First-principles data

compound; case; method; remark; isotropic ¹⁴N hyperfine coupling a [MHz]; axial ¹⁴N hyperfine coupling b (A∥ = a + 2b) [MHz]
AlN; complex formed by a S-for-N substitution and a Hf-for-Al substitution (SN–HfAl), charge 0, spin 1, about C3v symmetry, nucleus: N with 4 Al at 1.93 to 1.96 Å and 1 Hf at 2.45 Å, 2.45 Å from the atom with the most spin; r2SCAN on HSE06 geometries; in a test radical the isotropic part was over 25% off the all-electron value; -0.09; -0.48